Calculations on Br1 Cl5 K6 (C2/m, No. 12) with r²SCAN+rVV10 yield a main component Vzz of the EFG tensor at Br of -0.156 ×10²¹ V/m², a quadrupole asymmetry parameter for bromine of 0.21, a magnitude of the Br quadrupole coupling constant of 1.16 MHz and a highest nuclear quadrupole resonance frequency of bromine of 0.585 MHz.

With r²SCAN+rVV10, we obtain for C16H10Fe2N2O5S (P-1, No. 2) a main component Vzz of the EFG tensor at S of 15.5 ×10²¹ V/m², a quadrupole asymmetry parameter for sulfur of 0.65, a magnitude of the S quadrupole coupling constant of 26.0 MHz and a highest nuclear quadrupole resonance frequency of sulfur of 13.9 MHz.

With DFT (r2SCAN), we obtain for Ga2 Nb2 W1 (P4/mbm, No. 127) a main component Vzz of the EFG tensor at Nb of -1.85 ×10²¹ V/m², a quadrupole asymmetry parameter for niobium of 0.08, a magnitude of the Nb quadrupole coupling constant of 14.3 MHz, a highest nuclear quadrupole resonance frequency of niobium of 2.39 MHz, a main component Vzz of the EFG tensor at W of 8.77 ×10²¹ V/m² and a quadrupole asymmetry parameter for tungsten of 0.00.

With DFT (r2SCAN), we obtain for As1 La1 O1 Zr1 (P4/nmm, No. 129) a main component Vzz of the EFG tensor at La of 8.09 ×10²¹ V/m², a quadrupole asymmetry parameter for lanthanum of 0.00, a magnitude of the La quadrupole coupling constant of 40.3 MHz, a highest nuclear quadrupole resonance frequency of lanthanum of 8.64 MHz, a main component Vzz of the EFG tensor at Zr of 7.13 ×10²¹ V/m² and a quadrupole asymmetry parameter for zirconium of 0.00.

With DFT (r2SCAN), we obtain for Ag2 Ba1 F6 Zn1 (P2_1/c, No. 14) a main component Vzz of the EFG tensor at Zn of -3.13 ×10²¹ V/m², a quadrupole asymmetry parameter for zinc of 0.49, a magnitude of the Zn quadrupole coupling constant of 9.22 MHz and a highest nuclear quadrupole resonance frequency of zinc of 2.65 MHz.

Calculations on At3 Ba6 Bi1 Te2 (C2/m, No. 12) with r²SCAN+rVV10 yield a main component Vzz of the EFG tensor at Bi of 7.08 ×10²¹ V/m², a quadrupole asymmetry parameter for bismuth of 0.02, a magnitude of the Bi quadrupole coupling constant of 72.2 MHz, a highest nuclear quadrupole resonance frequency of bismuth of 12.0 MHz, a main component Vzz of the EFG tensor at Te of 3.10 ×10²¹ V/m² and a quadrupole asymmetry parameter for tellurium of 0.02.

With DFT (r2SCAN), we obtain for Al3 Cu1 (Pnma, No. 62) a main component Vzz of the EFG tensor at Cu of 0.58 ×10²¹ V/m², a quadrupole asymmetry parameter for copper of 0.78, a magnitude of the Cu quadrupole coupling constant of 3.09 MHz and a highest nuclear quadrupole resonance frequency of copper of 1.70 MHz.

With DFT (r2SCAN), we obtain for La2 Mg6 Zn3 (P-62m, No. 189) a main component Vzz of the EFG tensor at La of -3.82 ×10²¹ V/m², a quadrupole asymmetry parameter for lanthanum of 0.00, a magnitude of the La quadrupole coupling constant of 19.0 MHz, a highest nuclear quadrupole resonance frequency of lanthanum of 4.08 MHz, a main component Vzz of the EFG tensor at Zn of -1.83 ×10²¹ V/m² and a quadrupole asymmetry parameter for zinc of 0.14.

With DFT (r2SCAN), we obtain for Ga2 Ta1 V3 (C2/m, No. 12) a main component Vzz of the EFG tensor at Ta of 24.0 ×10²¹ V/m², a quadrupole asymmetry parameter for tantalum of 0.69, a magnitude of the Ta quadrupole coupling constant of 1839 MHz and a highest nuclear quadrupole resonance frequency of tantalum of 374 MHz.

Calculations on As2 Ga1 Sc6 (P-62m, No. 189) with DFT (r2SCAN) yield a main component Vzz of the EFG tensor at Ga of -7.42 ×10²¹ V/m², a quadrupole asymmetry parameter for gallium of 0.00, a magnitude of the Ga quadrupole coupling constant of 30.7 MHz, a highest nuclear quadrupole resonance frequency of gallium of 15.3 MHz, a main component Vzz of the EFG tensor at As of 2.21 ×10²¹ V/m² and a quadrupole asymmetry parameter for arsenic of 0.00.

With r²SCAN+rVV10, we obtain for Ag2 Ba1 Rb1 Te4 (I4mm, No. 107) a main component Vzz of the EFG tensor at Ba of 2.21 ×10²¹ V/m², a quadrupole asymmetry parameter for barium of 0.00, a magnitude of the Ba quadrupole coupling constant of 12.6 MHz and a highest nuclear quadrupole resonance frequency of barium of 6.31 MHz.

Calculations on Ba8 In1 Pt2 Rh1 (P2/m, No. 10) with DFT (r2SCAN) yield a main component Vzz of the EFG tensor at Rh of -2.11 ×10²¹ V/m², a quadrupole asymmetry parameter for rhodium of 0.91, a main component Vzz of the EFG tensor at In of 7.26 ×10²¹ V/m², a quadrupole asymmetry parameter for indium of 0.77, a magnitude of the In quadrupole coupling constant of 135 MHz and a highest nuclear quadrupole resonance frequency of indium of 21.5 MHz.

With DFT (r2SCAN), we obtain for La2Ru2In (Immm) a main component Vzz of the EFG tensor at La of -8.14 ×10²¹ V/m², a quadrupole asymmetry parameter for lanthanum of 0.69, a magnitude of the La quadrupole coupling constant of 40.6 MHz, a highest nuclear quadrupole resonance frequency of lanthanum of 8.25 MHz, a main component Vzz of the EFG tensor at Ru of -0.99 ×10²¹ V/m² and a quadrupole asymmetry parameter for ruthenium of 0.36.

With r²SCAN+U+rVV10, we obtain for Al2 Br8 Ti1 (Pnnm, No. 58) a main component Vzz of the EFG tensor at Al of -1.42 ×10²¹ V/m², a quadrupole asymmetry parameter for aluminum of 0.35, a magnitude of the Al quadrupole coupling constant of 5.04 MHz, a highest nuclear quadrupole resonance frequency of aluminum of 1.48 MHz, a main component Vzz of the EFG tensor at Ti of -5.27 ×10²¹ V/m² and a quadrupole asymmetry parameter for titanium of 0.53.

With DFT (r2SCAN), we obtain for Co1 Pd1 V6 (Pm-3, No. 200) a main component Vzz of the EFG tensor at V of 2.56 ×10²¹ V/m², a quadrupole asymmetry parameter for vanadium of 0.16, a magnitude of the V quadrupole coupling constant of 3.22 MHz, a highest nuclear quadrupole resonance frequency of vanadium of 0.689 MHz, a main component Vzz of the EFG tensor at Co of 0.00 ×10²¹ V/m² and a main component Vzz of the EFG tensor at Pd of 0.00 ×10²¹ V/m².

With r²SCAN+rVV10, we obtain for Eu1 P1 Rb1 Se4 (P2_1/m, No. 11) a main component Vzz of the EFG tensor at Rb of 2.79 ×10²¹ V/m², a quadrupole asymmetry parameter for rubidium of 0.85, a magnitude of the Rb quadrupole coupling constant of 9.01 MHz, a highest nuclear quadrupole resonance frequency of rubidium of 5.02 MHz, a main component Vzz of the EFG tensor at Eu of -7.33 ×10²¹ V/m² and a quadrupole asymmetry parameter for europium of 0.58.

Calculations on Al1 Ni6 Zn2 (P-62m, No. 189) with DFT (r2SCAN) yield a main component Vzz of the EFG tensor at Zn of 4.94 ×10²¹ V/m², a quadrupole asymmetry parameter for zinc of 0.00, a magnitude of the Zn quadrupole coupling constant of 14.6 MHz, a highest nuclear quadrupole resonance frequency of zinc of 4.37 MHz, a main component Vzz of the EFG tensor at Al of 1.27 ×10²¹ V/m² and a quadrupole asymmetry parameter for aluminum of 0.00.

With DFT (r2SCAN), we obtain for In2 La1 Ni4 Y2 (C2/m, No. 12) a main component Vzz of the EFG tensor at La of -3.12 ×10²¹ V/m², a quadrupole asymmetry parameter for lanthanum of 0.49, a magnitude of the La quadrupole coupling constant of 15.5 MHz, a highest nuclear quadrupole resonance frequency of lanthanum of 3.25 MHz, a main component Vzz of the EFG tensor at Y of 3.54 ×10²¹ V/m² and a quadrupole asymmetry parameter for yttrium of 0.41.

With r²SCAN+U, we obtain for Ag2 Cl8 Cs3 Pu1 (C2/m, No. 12) a main component Vzz of the EFG tensor at Ag of -11.2 ×10²¹ V/m² and a quadrupole asymmetry parameter for silver of 0.15.

Calculations on Fe1 Ni15 V4 (P4/mmm, No. 123) with DFT (r2SCAN) yield a main component Vzz of the EFG tensor at Fe of 0.14 ×10²¹ V/m² and a quadrupole asymmetry parameter for iron of 0.00.

With DFT (r2SCAN), we obtain for Al1 Co1 V6 (Pm-3, No. 200) a main component Vzz of the EFG tensor at V of 3.47 ×10²¹ V/m², a quadrupole asymmetry parameter for vanadium of 0.46, a magnitude of the V quadrupole coupling constant of 4.36 MHz, a highest nuclear quadrupole resonance frequency of vanadium of 0.915 MHz, a main component Vzz of the EFG tensor at Co of 0.00 ×10²¹ V/m² and a main component Vzz of the EFG tensor at Al of 0.00 ×10²¹ V/m².

Calculations on Bi3 O7 Pb1 (C222_1, No. 20) with DFT (r2SCAN) yield a main component Vzz of the EFG tensor at Pb of 12.8 ×10²¹ V/m² and a quadrupole asymmetry parameter for lead of 0.58.

Calculations on Cu2 Pd9 W1 (P4/mmm, No. 123) with DFT (r2SCAN) yield a main component Vzz of the EFG tensor at Cu of 0.65 ×10²¹ V/m², a quadrupole asymmetry parameter for copper of 0.00, a magnitude of the Cu quadrupole coupling constant of 3.45 MHz and a highest nuclear quadrupole resonance frequency of copper of 1.73 MHz.

Calculations on C2 F1 K1 O6 Pb2 (P6_3/mmc, No. 194) with r²SCAN+rVV10 yield a main component Vzz of the EFG tensor at K of -2.74 ×10²¹ V/m², a quadrupole asymmetry parameter for potassium of 0.00, a magnitude of the K quadrupole coupling constant of 3.99 MHz, a highest nuclear quadrupole resonance frequency of potassium of 2.00 MHz, a main component Vzz of the EFG tensor at Pb of 5.43 ×10²¹ V/m² and a quadrupole asymmetry parameter for lead of 0.00.

Calculations on Ba2NF (Fd-3m) with DFT (r2SCAN) yield a main component Vzz of the EFG tensor at Ba of 5.58 ×10²¹ V/m², a quadrupole asymmetry parameter for barium of 0.00, a magnitude of the Ba quadrupole coupling constant of 31.8 MHz, a highest nuclear quadrupole resonance frequency of barium of 15.9 MHz, a main component Vzz of the EFG tensor at N of -0.25 ×10²¹ V/m² and a quadrupole asymmetry parameter for nitrogen of 0.00.

With r²SCAN+rVV10, we obtain for Cs3CeAc3Se8 (R-3m) a main component Vzz of the EFG tensor at Cs of -9.59 ×10²¹ V/m², a quadrupole asymmetry parameter for cesium of 0.18, a magnitude of the Cs quadrupole coupling constant of 0.796 MHz, a highest nuclear quadrupole resonance frequency of cesium of 0.170 MHz, a main component Vzz of the EFG tensor at Ce of 5.90 ×10²¹ V/m² and a quadrupole asymmetry parameter for cerium of 0.00.

Calculations on AlB2-type CaSi2 with DFT (r2SCAN) yield a main component Vzz of the EFG tensor at Ca of -0.01 ×10²¹ V/m², a main component Vzz of the EFG tensor at Si of -2.13 ×10²¹ V/m² and a quadrupole asymmetry parameter for silicon of 0.00.

With DFT (r2SCAN), we obtain for H1 O2 Y1 (P2_1/m, No. 11) a main component Vzz of the EFG tensor at Y of -1.99 ×10²¹ V/m², a quadrupole asymmetry parameter for yttrium of 0.14, a main component Vzz of the EFG tensor at H of 4.51 ×10²¹ V/m², a quadrupole asymmetry parameter for hydrogen of 0.00, a magnitude of the H quadrupole coupling constant of 0.312 MHz and a highest nuclear quadrupole resonance frequency of hydrogen of 0.234 MHz.

With DFT (r2SCAN), we obtain for Al2 P1 Y4 (C2/m, No. 12) a main component Vzz of the EFG tensor at Al of -0.91 ×10²¹ V/m², a quadrupole asymmetry parameter for aluminum of 0.57, a magnitude of the Al quadrupole coupling constant of 3.22 MHz, a highest nuclear quadrupole resonance frequency of aluminum of 0.915 MHz, a main component Vzz of the EFG tensor at P of 1.46 ×10²¹ V/m² and a quadrupole asymmetry parameter for phosphorus of 0.28.

Calculations on Ag1 Au1 S2 Te2 (P2/c, No. 13) with r²SCAN+rVV10 yield a main component Vzz of the EFG tensor at Ag of -6.30 ×10²¹ V/m², a quadrupole asymmetry parameter for silver of 0.00, a main component Vzz of the EFG tensor at Te of -62.9 ×10²¹ V/m², a quadrupole asymmetry parameter for tellurium of 0.97, a main component Vzz of the EFG tensor at S of 13.9 ×10²¹ V/m² and a quadrupole asymmetry parameter for sulfur of 1.

With r²SCAN+U+rVV10, we obtain for Ca2 Cl8 Fe1 Pb1 (P2/m, No. 10) a main component Vzz of the EFG tensor at Ca of -0.67 ×10²¹ V/m², a quadrupole asymmetry parameter for calcium of 0.79, a magnitude of the Ca quadrupole coupling constant of 0.666 MHz, a highest nuclear quadrupole resonance frequency of calcium of 0.133 MHz, a main component Vzz of the EFG tensor at Pb of 10.3 ×10²¹ V/m² and a quadrupole asymmetry parameter for lead of 0.33.

With DFT (r2SCAN), we obtain for B1 Mg1 Ni3 (Pm-3m, No. 221) a main component Vzz of the EFG tensor at Mg of 0.00 ×10²¹ V/m², a main component Vzz of the EFG tensor at Ni of 1.79 ×10²¹ V/m², a quadrupole asymmetry parameter for nickel of 0.00, a magnitude of the Ni quadrupole coupling constant of 7.00 MHz, a highest nuclear quadrupole resonance frequency of nickel of 3.50 MHz and a main component Vzz of the EFG tensor at B of 0.00 ×10²¹ V/m².